[HSE06+SOC] As2 Ge3 P1 [C2/m, #12], conduction electrons: S at carrier concentration 1e+18 cm⁻³ and T = 300 K = -484 uV/K, S at carrier concentration 1e+19 cm⁻³ and T = 300 K = -293 uV/K, S at carrier concentration 1e+20 cm⁻³ and T = 300 K = -146 uV/K, S at carrier concentration 1e+21 cm⁻³ and T = 300 K = -51 uV/K
[HSE06+SOC] double perovskite Ca₂MgTeO₆, conduction electrons: S at carrier concentration 1e+18 cm⁻³ and T = 300 K = -412 uV/K, S at carrier concentration 1e+19 cm⁻³ and T = 300 K = -221 uV/K, S at carrier concentration 1e+20 cm⁻³ and T = 300 K = -73 uV/K
[r2SCAN+SOC] Mg(BF4)F [C2/c], electrons: S at carrier concentration 1e+18 cm⁻³ and T = 300 K = -430 uV/K, S at carrier concentration 1e+19 cm⁻³ and T = 300 K = -238 uV/K, S at carrier concentration 1e+20 cm⁻³ and T = 300 K = -82 uV/K
[r2SCAN+SOC] Ba1 Mg1 O2 [P4/nmm, #129], holes in the valence band: S at carrier concentration 1e+18 cm⁻³ and T = 300 K = 776 uV/K, S at carrier concentration 1e+19 cm⁻³ and T = 300 K = 577 uV/K, S at carrier concentration 1e+20 cm⁻³ and T = 300 K = 379 uV/K, S at carrier concentration 1e+21 cm⁻³ and T = 300 K = 181 uV/K
[r2SCAN+SOC] ZnMoN2 [P63mc], holes (remark: The undoped crystal's own electrons and holes change the coefficient by 10 μV/K or more up to 10¹⁹ per cm³ at 300 K, up to 10²⁰ at 600 K and up to 10²⁰ at 900 K, and the second set's often at heavier doping and lower temperature too. Those values, of which some even have their sign reversed, hang on the gap, and on giving electrons and holes the same relaxation time. r2SCAN usually makes a gap too narrow. HSE06 gives these bands a gap of 0.53 eV): S at carrier concentration 1e+18 cm⁻³ and T = 300 K = -73 uV/K, S at carrier concentration 1e+19 cm⁻³ and T = 300 K = 86 uV/K, S at carrier concentration 1e+20 cm⁻³ and T = 300 K = 74 uV/K
[HSE06+SOC] antimony pentafluoride [C2/c, #15], holes in the valence band (remark: The holes are so heavy that they may hop rather than move in bands, which the calculation assumes): S at carrier concentration 1e+18 cm⁻³ and T = 300 K = 830 uV/K, S at carrier concentration 1e+19 cm⁻³ and T = 300 K = 631 uV/K, S at carrier concentration 1e+20 cm⁻³ and T = 300 K = 433 uV/K, S at carrier concentration 1e+21 cm⁻³ and T = 300 K = 234 uV/K
[r2SCAN+SOC] Ge [P43212], holes (remark: The undoped crystal's own electrons and holes change the coefficient by 10 μV/K or more up to 10¹⁸ per cm³ at 600 K and up to 10¹⁹ at 900 K, and the second set's often at heavier doping and lower temperature too. Those values hang on the gap, and on giving electrons and holes the same relaxation time. r2SCAN usually makes a gap too narrow. HSE06 gives these bands a gap of 0.93 eV): S at carrier concentration 1e+18 cm⁻³ and T = 300 K = 534 uV/K, S at carrier concentration 1e+19 cm⁻³ and T = 300 K = 337 uV/K, S at carrier concentration 1e+20 cm⁻³ and T = 300 K = 156 uV/K, S at carrier concentration 1e+21 cm⁻³ and T = 300 K = 51 uV/K
[HSE06+SOC] In2 P4 Sn1 Zn1 [I4̄2m, #121], conduction electrons: S at carrier concentration 1e+18 cm⁻³ and T = 300 K = -206 uV/K, S at carrier concentration 1e+19 cm⁻³ and T = 300 K = -69 uV/K, S at carrier concentration 1e+20 cm⁻³ and T = 300 K = -49 uV/K
[r2SCAN+SOC] lithium hexahydroxostannate [P2₁/c, #14], holes in the valence band (remark: The holes are so heavy that they may hop rather than move in bands, which the calculation assumes): S at carrier concentration 1e+18 cm⁻³ and T = 300 K = 731 uV/K, S at carrier concentration 1e+19 cm⁻³ and T = 300 K = 532 uV/K, S at carrier concentration 1e+20 cm⁻³ and T = 300 K = 336 uV/K, S at carrier concentration 1e+21 cm⁻³ and T = 300 K = 151 uV/K
[r2SCAN+SOC] Ag1 P1 Sr1 [P6₃/mmc, #194], conduction electrons (remark: The undoped crystal's own electrons and holes change the coefficient by 10 μV/K or more up to 10¹⁸ per cm³ at 600 K and up to 10¹⁹ at 900 K, and the second set's often at heavier doping and lower temperature too. Those values, of which some even have their sign reversed, hang on the gap, and on giving electrons and holes the same relaxation time. r2SCAN usually makes a gap too narrow. HSE06 gives these bands a gap of 0.89 eV): S at carrier concentration 1e+18 cm⁻³ and T = 300 K = -614 uV/K, S at carrier concentration 1e+19 cm⁻³ and T = 300 K = -420 uV/K, S at carrier concentration 1e+20 cm⁻³ and T = 300 K = -244 uV/K, S at carrier concentration 1e+21 cm⁻³ and T = 300 K = -100 uV/K
[r2SCAN+SOC] S3 Sn1 Zr1 [Pnma, #62], conduction electrons (remark: The undoped crystal's own electrons and holes change the coefficient by 10 μV/K or more up to 10¹⁸ per cm³ at 900 K, and the second set's often at heavier doping and lower temperature too. Those values hang on the gap, and on giving electrons and holes the same relaxation time. r2SCAN usually makes a gap too narrow. HSE06 gives these bands a gap of 1.52 eV): S at carrier concentration 1e+18 cm⁻³ and T = 300 K = -601 uV/K, S at carrier concentration 1e+19 cm⁻³ and T = 300 K = -402 uV/K, S at carrier concentration 1e+20 cm⁻³ and T = 300 K = -207 uV/K, S at carrier concentration 1e+21 cm⁻³ and T = 300 K = -39 uV/K
[HSE06+SOC] AgIn2SbTe2 [I-4m2], holes: S at carrier concentration 1e+18 cm⁻³ and T = 300 K = 383 uV/K, S at carrier concentration 1e+19 cm⁻³ and T = 300 K = 213 uV/K, S at carrier concentration 1e+20 cm⁻³ and T = 300 K = 90 uV/K, S at carrier concentration 1e+21 cm⁻³ and T = 300 K = 27 uV/K
[HSE06+SOC] zirconium silicon telluride [P4/nmm, #129], holes in the valence band: S at carrier concentration 1e+18 cm⁻³ and T = 300 K = -5 uV/K, S at carrier concentration 1e+19 cm⁻³ and T = 300 K = -5 uV/K, S at carrier concentration 1e+20 cm⁻³ and T = 300 K = -6 uV/K, S at carrier concentration 1e+21 cm⁻³ and T = 300 K = -9 uV/K
[r2SCAN+SOC] Be17 Zr2 [R3̄m, #166], holes in the valence band (remark: The undoped crystal's own electrons and holes change the coefficient by 10 μV/K or more up to 10²¹ per cm³ at 300 K, up to 10²¹ at 600 K and up to 10²¹ at 900 K, and the second set's often at heavier doping and lower temperature too. Those values hang on the overlap, and on giving electrons and holes the same relaxation time): S at carrier concentration 1e+18 cm⁻³ and T = 300 K = 2 uV/K, S at carrier concentration 1e+19 cm⁻³ and T = 300 K = 2 uV/K, S at carrier concentration 1e+20 cm⁻³ and T = 300 K = 2 uV/K, S at carrier concentration 1e+21 cm⁻³ and T = 300 K = 5 uV/K
[HSE06+SOC] rhombohedral silver bismuth selenide, conduction electrons: S at carrier concentration 1e+18 cm⁻³ and T = 300 K = -350 uV/K, S at carrier concentration 1e+19 cm⁻³ and T = 300 K = -175 uV/K, S at carrier concentration 1e+20 cm⁻³ and T = 300 K = -71 uV/K, S at carrier concentration 1e+21 cm⁻³ and T = 300 K = -28 uV/K
[r2SCAN+SOC] tellurium dioxide [Fdd2, #43], holes in the valence band: S at carrier concentration 1e+18 cm⁻³ and T = 300 K = 720 uV/K, S at carrier concentration 1e+19 cm⁻³ and T = 300 K = 522 uV/K, S at carrier concentration 1e+20 cm⁻³ and T = 300 K = 326 uV/K, S at carrier concentration 1e+21 cm⁻³ and T = 300 K = 147 uV/K
[r2SCAN+SOC] C₁₆H₁₆I₂O₁₄Zn₂ [C2, #5], conduction electrons (remark: The electrons are so heavy that they may hop rather than move in bands, which the calculation assumes): S at carrier concentration 1e+18 cm⁻³ and T = 300 K = -717 uV/K, S at carrier concentration 1e+19 cm⁻³ and T = 300 K = -519 uV/K, S at carrier concentration 1e+20 cm⁻³ and T = 300 K = -318 uV/K, S at carrier concentration 1e+21 cm⁻³ and T = 300 K = -97 uV/K
[r2SCAN+SOC] Ca1 Sn1 Zn1 [P6₃/mmc, #194], conduction electrons (remark: The undoped crystal's own electrons and holes change the coefficient by 10 μV/K or more up to 10²¹ per cm³ at 300 K, up to 10²¹ at 600 K and up to 10²¹ at 900 K, and the second set's often at heavier doping and lower temperature too. Those values hang on the overlap, and on giving electrons and holes the same relaxation time. r2SCAN can close a real gap. HSE06 gives these bands no gap): S at carrier concentration 1e+18 cm⁻³ and T = 300 K = -32 uV/K, S at carrier concentration 1e+19 cm⁻³ and T = 300 K = -32 uV/K, S at carrier concentration 1e+20 cm⁻³ and T = 300 K = -36 uV/K, S at carrier concentration 1e+21 cm⁻³ and T = 300 K = -43 uV/K
[HSE06+SOC] Cs2Au2SnS4 [Fddd], electrons: S at carrier concentration 1e+18 cm⁻³ and T = 300 K = -374 uV/K, S at carrier concentration 1e+19 cm⁻³ and T = 300 K = -187 uV/K, S at carrier concentration 1e+20 cm⁻³ and T = 300 K = -58 uV/K, S at carrier concentration 1e+21 cm⁻³ and T = 300 K = -37 uV/K
[r2SCAN+SOC] Ge3Te2Se [C2/m], electrons (remark: The undoped crystal's own electrons and holes change the coefficient by 10 μV/K or more up to 10¹⁸ per cm³ at 300 K, up to 10¹⁹ at 600 K and up to 10²⁰ at 900 K, and the second set's often at heavier doping and lower temperature too. Those values, of which some even have their sign reversed, hang on the gap, and on giving electrons and holes the same relaxation time. r2SCAN usually makes a gap too narrow. HSE06 gives these bands a gap of 0.31 eV): S at carrier concentration 1e+18 cm⁻³ and T = 300 K = -205 uV/K, S at carrier concentration 1e+19 cm⁻³ and T = 300 K = -222 uV/K, S at carrier concentration 1e+20 cm⁻³ and T = 300 K = -134 uV/K, S at carrier concentration 1e+21 cm⁻³ and T = 300 K = -62 uV/K
[HSE06+SOC] orthorhombic germanium disulfide, holes in the valence band (remark: The holes are so heavy that they may hop rather than move in bands, which the calculation assumes): S at carrier concentration 1e+18 cm⁻³ and T = 300 K = 762 uV/K, S at carrier concentration 1e+19 cm⁻³ and T = 300 K = 564 uV/K, S at carrier concentration 1e+20 cm⁻³ and T = 300 K = 367 uV/K, S at carrier concentration 1e+21 cm⁻³ and T = 300 K = 180 uV/K
[HSE06+SOC] Ba1 O9 Si3 Sr2 [P1̄, #2], holes in the valence band: S at carrier concentration 1e+18 cm⁻³ and T = 300 K = 696 uV/K, S at carrier concentration 1e+19 cm⁻³ and T = 300 K = 498 uV/K, S at carrier concentration 1e+20 cm⁻³ and T = 300 K = 299 uV/K, S at carrier concentration 1e+21 cm⁻³ and T = 300 K = 96 uV/K
[HSE06+SOC] Y4Te2SeS4 [C2/m], electrons: S at carrier concentration 1e+18 cm⁻³ and T = 300 K = -579 uV/K, S at carrier concentration 1e+19 cm⁻³ and T = 300 K = -386 uV/K, S at carrier concentration 1e+20 cm⁻³ and T = 300 K = -219 uV/K, S at carrier concentration 1e+21 cm⁻³ and T = 300 K = -72 uV/K
[r2SCAN+SOC] Ag2 Hg1 S2 Se2 Si1 [Fmm2, #42], holes in the valence band (remark: The undoped crystal's own electrons and holes change the coefficient by 10 μV/K or more up to 10¹⁸ per cm³ at 600 K and up to 10¹⁹ at 900 K, and the second set's often at heavier doping and lower temperature too. Those values, of which some even have their sign reversed, hang on the gap, and on giving electrons and holes the same relaxation time. r2SCAN usually makes a gap too narrow. HSE06 gives these bands a gap of 1.08 eV): S at carrier concentration 1e+18 cm⁻³ and T = 300 K = 537 uV/K, S at carrier concentration 1e+19 cm⁻³ and T = 300 K = 341 uV/K, S at carrier concentration 1e+20 cm⁻³ and T = 300 K = 162 uV/K, S at carrier concentration 1e+21 cm⁻³ and T = 300 K = 47 uV/K
[r2SCAN+SOC] cesium hexafluoroniobate [R3̄, #148], holes in the valence band (remark: The holes are so heavy that they may hop rather than move in bands, which the calculation assumes): S at carrier concentration 1e+18 cm⁻³ and T = 300 K = 881 uV/K, S at carrier concentration 1e+19 cm⁻³ and T = 300 K = 682 uV/K, S at carrier concentration 1e+20 cm⁻³ and T = 300 K = 484 uV/K, S at carrier concentration 1e+21 cm⁻³ and T = 300 K = 285 uV/K
[r2SCAN+SOC] Mo1 O6 Rh2 [P4₂/mnm, #136], holes in the valence band (remark: The undoped crystal's own electrons and holes change the coefficient by 10 μV/K or more up to 10²¹ per cm³ at 300 K, up to 10²¹ at 600 K and up to 10²¹ at 900 K, and the second set's often at heavier doping and lower temperature too. Those values, of which some even have their sign reversed, hang on the overlap, and on giving electrons and holes the same relaxation time. r2SCAN can close a real gap. HSE06 gives these bands a gap of 0.63 eV): S at carrier concentration 1e+18 cm⁻³ and T = 300 K = 29 uV/K, S at carrier concentration 1e+19 cm⁻³ and T = 300 K = 29 uV/K, S at carrier concentration 1e+20 cm⁻³ and T = 300 K = 31 uV/K, S at carrier concentration 1e+21 cm⁻³ and T = 300 K = 41 uV/K
[HSE06+SOC] Cd3 Hg2 S4 Se1 [I4̄m2, #119], conduction electrons: S at carrier concentration 1e+18 cm⁻³ and T = 300 K = -221 uV/K, S at carrier concentration 1e+19 cm⁻³ and T = 300 K = -76 uV/K, S at carrier concentration 1e+20 cm⁻³ and T = 300 K = -21 uV/K
[HSE06+SOC] B1 La6 N3 O6 [Cmcm, #63], conduction electrons: S at carrier concentration 1e+18 cm⁻³ and T = 300 K = -468 uV/K, S at carrier concentration 1e+19 cm⁻³ and T = 300 K = -273 uV/K, S at carrier concentration 1e+20 cm⁻³ and T = 300 K = -97 uV/K
[r2SCAN+SOC] B2 Ir2 Sr1 [Fddd, #70], conduction electrons (remark: The undoped crystal's own electrons and holes change the coefficient by 10 μV/K or more up to 10²¹ per cm³ at 300 K, up to 10²¹ at 600 K and up to 10²¹ at 900 K, and the second set's often at heavier doping and lower temperature too. Those values, of which some even have their sign reversed, hang on the overlap, and on giving electrons and holes the same relaxation time. r2SCAN can close a real gap. HSE06 gives these bands no gap): S at carrier concentration 1e+18 cm⁻³ and T = 300 K = 17 uV/K, S at carrier concentration 1e+19 cm⁻³ and T = 300 K = 17 uV/K, S at carrier concentration 1e+20 cm⁻³ and T = 300 K = 16 uV/K, S at carrier concentration 1e+21 cm⁻³ and T = 300 K = 10 uV/K
[r2SCAN+SOC] Cu3PS4 [I-42m], holes (remark: The undoped crystal's own electrons and holes change the coefficient by 10 μV/K or more up to 10¹⁸ per cm³ at 900 K, and the second set's often at heavier doping and lower temperature too. Those values hang on the gap, and on giving electrons and holes the same relaxation time. r2SCAN usually makes a gap too narrow. HSE06 gives these bands a gap of 2.11 eV): S at carrier concentration 1e+18 cm⁻³ and T = 300 K = 644 uV/K, S at carrier concentration 1e+19 cm⁻³ and T = 300 K = 449 uV/K, S at carrier concentration 1e+20 cm⁻³ and T = 300 K = 278 uV/K, S at carrier concentration 1e+21 cm⁻³ and T = 300 K = 140 uV/K
[HSE06+SOC] Cl6 Cs2 Li1 Sc1 [R3̄m, #166], conduction electrons (remark: The electrons are so heavy that they may hop rather than move in bands, which the calculation assumes): S at carrier concentration 1e+18 cm⁻³ and T = 300 K = -736 uV/K, S at carrier concentration 1e+19 cm⁻³ and T = 300 K = -538 uV/K, S at carrier concentration 1e+20 cm⁻³ and T = 300 K = -342 uV/K, S at carrier concentration 1e+21 cm⁻³ and T = 300 K = -157 uV/K
[r2SCAN+SOC] CsGaS₂-mC16, holes in the valence band: S at carrier concentration 1e+18 cm⁻³ and T = 300 K = 670 uV/K, S at carrier concentration 1e+19 cm⁻³ and T = 300 K = 471 uV/K, S at carrier concentration 1e+20 cm⁻³ and T = 300 K = 274 uV/K, S at carrier concentration 1e+21 cm⁻³ and T = 300 K = 96 uV/K